DFT results

Calculations on LiTbMo2O8 [C2] with DFT-r2SCAN yield a shear modulus of 21.7 GPa and a Young's modulus of 59.2 GPa.

Calculations on NbMoSn [Cmcm] with DFT-r2SCAN yield a density of 9.35 g/cm³, an energy above competing phases of 166 meV/atom, a cohesive energy of 5.04 eV/atom and a states at Fermi level of 0.74 per eV per atom.

With DFT-r2SCAN, we obtain for RhGa3 [P4_2/mnm] a spin polarisation of the current, negative for the minority spin of 0.0 %, a lowest plasma frequency of any direction of 1.53 eV, a highest plasma frequency of any direction of 2.25 eV, a resistivity times mean free path of 60.0 10⁻¹⁶ Ω m², a resistivity times mean free path, along the best axis of 39.6 10⁻¹⁶ Ω m² and a resistivity times mean free path, along the worst axis of 80.9 10⁻¹⁶ Ω m².

Calculations on RuIrSi2 [P2_1] with DFT-r2SCAN yield a volume of 13 Å³ per atom.

With r2SCAN+rVV10, we obtain for LiNbS2 [R3m] a hole mass in the heaviest direction of 0.69 mₑ, a holes' distance to the next band at their edge of 2.76 eV, an electrons' least distance to the next band, among the states near their edge of 0.72 eV and a least vertical distance from the holes' band to the next, near its edge of 2.67 eV.

Calculations on cubic CsSnCl3 with DFT-r2SCAN yield an energy of formation of -1.6 eV per atom.

Calculations on MgThN2 [P3m1] with r2SCAN+rVV10 yield an energy of formation of -1.4 eV per atom.

With DFT-r2SCAN, we obtain for Li2PdC3 [P-3m1] an energy of formation of 0.0 eV per atom.